According to B3LYP-D4/C-PCM with 12 explicit outer waters, [ZrCl2(H2O)6]2+ in water (triangular dodecahedral, 2S+1 = 1) has an av. Zr–Cl bond distance of 2.534 angstrom, an average Zr–O distance to the coordinated water molecules of 2.269 angstrom, a number of H-bonds donated to outer-shell waters of 9 and a n_HB accepted from outer-shell waters of 1.